Crystal & Case & Method & Remark & Quadrupole coupling C_Q of ⁶⁷Zn [MHz] \\
\hline
a-InGaZnO4 (cooling rate 270 K/ps) & Zn atom (bonded to 5 O; 3.88 Å from the defect) at interstitial H (charge -1; as H on metal; nearest metals Ga at 1.5 Å, Zn at 2.5 Å, In at 2.6 Å, Zn at 2.9 Å and In at 3.3 Å) & HSE06 on r2SCAN geometries & such values missed their lab check; a learned potential made the glass; usually not the lowest form at this charge & 29.1 \\
amorphous multicomponent oxide with In, Ga and Zn cations in a mole ratio of 4:2:3 & Zn atom (bonded to 4 O; 2.55 Å from the defect) at an O vacancy holding one H (charge -1; as H on metal; the missing O was bonded to 1 In, 1 Ga and 2 Zn; nearest metals In at 1.4 Å, In at 2.1 Å, In at 2.1 Å, Zn at 3.0 Å and Ga at 3.4 Å) & HSE06 on r2SCAN geometries & such values missed their lab check; a learned potential made the glass; metals trap two of the electrons, and in HSE06 such forms are almost never as stable as charge +1 & 45.9 \\
non-crystalline Ga-Zn oxide of metal composition Ga:Zn = 1:2 & Zn atom (bonded to 4 O; 3.79 Å from the defect) at an O vacancy (charge 0; the missing O was bonded to 1 Ga and 2 Zn; nearest metals Ga at 1.5 Å, Zn at 1.6 Å, Zn at 2.0 Å, Ga at 3.1 Å and Zn at 3.6 Å) & LAK on r2SCAN geometries & such values missed their lab check; a learned potential made the glass & 3.3 \\
amorphous In-Zn oxide (In:Zn = 1:3) & Zn atom (bonded to 4 O; 3.21 Å from the defect) at an O vacancy (charge +2; the missing O was bonded to 4 Zn; nearest metals Zn at 2.4 Å, Zn at 2.5 Å, Zn at 2.5 Å, Zn at 2.6 Å and Zn at 2.8 Å) & HSE06 on r2SCAN geometries & such values missed their lab check; a learned potential made the glass; the sign means little, as η is near 1 & -13.0 \\
amorphous In-Ga-Zn oxide (In:Ga:Zn = 1:1:2) & Zn atom (bonded to 4 O; 2.58 Å from the defect) at interstitial H (charge -1; as a hydroxyl; nearest metals Zn at 2.4 Å, Zn at 2.5 Å, Zn at 2.6 Å, In at 2.8 Å and Zn at 3.1 Å) & LAK on r2SCAN geometries & such values missed their lab check; a learned potential made the glass; it may ionize in a larger cell; metals trap two of the electrons, and in HSE06 such forms are almost never as stable as charge +1 & -27.6 \\